Computed values

Within revPBE, the AuLa(010) surface (Cmcm) (11.4 Å thick layer) is found to have a density of states within about 0.2 eV of the Fermi level of 1.100 states/eV per atom.